Simulation summary

the aqueous conversion of [Co(SO4)2(H2O)4]²⁻ (octahedral, quartet, ligand bound by 2 sulfuryl O) to [Co(SO4)2(H2O)3]²⁻ (octahedral, quartet, ligand bound by 3 sulfuryl O) (balanced by liquid water; ligand, in any protonation state: sulfate) was studied in r2SCAN-D4/SMD//B3LYP-D4 with no outer waters (remark: not checked against measurements), where its ΔG⦵ at 25 °C equals 4.8 kJ mol⁻¹.

Substitutional Rh on the Ru site at a prismatic ⟨a⟩ edge dislocation in Ru in P6₃/mmc (Burgers vector 1/3⟨11-20⟩, line along [0001], glide plane (1-100), one defect per 8.5 Å of line) was studied in PBEsol (remark: the same calculation in r2SCAN missed its lab check in other metals), where its segregation energy to the dislocation, sign chosen so that positive means attraction equals 0.26 eV.